Calculations on Ga1 La2 Te1 (space group Cmcm) with r2SCAN+rVV10 yield a formation energy from the elements of -1.25 eV per atom.

With r2SCAN+rVV10, we obtain for GeSiSe3 (space group P-31m) a formation energy from the elements of -0.31 eV per atom.

Calculations on Ge2 O8 Rb3 Ta1 (space group P3̄m1) with r2SCAN yield a formation energy from the elements of -2.22 eV per atom.

Calculations on Sc5Au4In (space group P4/mmm) with r2SCAN yield a formation energy from the elements of -0.79 eV per atom.

Calculations on Pa2TeCl8 (space group C2/m) with r2SCAN+rVV10 yield a formation energy from the elements of -1.93 eV per atom.

Calculations on Al1 Cr1 O8 W2 (space group P2/c) with r2SCAN+U yield a formation energy from the elements of -2.42 eV per atom.

With r2SCAN, we obtain for Pd1 Ta1 Ti3 (space group C2/m) a formation energy from the elements of -0.20 eV per atom.

With r2SCAN, we obtain for Nb2 Sb1 Ti1 (space group P4₂/mmc) a formation energy from the elements of -0.36 eV per atom.

Calculations on La3Ni7Ga4 (space group C2/m) with r2SCAN yield a formation energy from the elements of -0.46 eV per atom.

Calculations on Al1 Br1 Te1 (space group P2₁/c) with r2SCAN+rVV10 yield a formation energy from the elements of -0.86 eV per atom.

Calculations on Hf2 Pd4 Sb4 Zr1 (space group Pm) with r2SCAN yield a formation energy from the elements of -0.68 eV per atom.

Calculations on GeBi2Po4 (space group R-3m) with r2SCAN+rVV10 yield a formation energy from the elements of -0.09 eV per atom.

Calculations on Ga1 Rh2 Se4 (space group Fd3̄m) with r2SCAN yield a formation energy from the elements of -0.54 eV per atom.

With r2SCAN, we obtain for Au2 Ba1 Sr2 (space group P2₁/m) a formation energy from the elements of -0.66 eV per atom.

Calculations on Mo2 Pt5 Rh2 (space group C2/m) with r2SCAN yield a formation energy from the elements of -0.28 eV per atom.

Calculations on C₂H₁₂FeN₁₀O₆ (space group P1̄) with r2SCAN+rVV10 yield a formation energy from the elements of -0.48 eV per atom.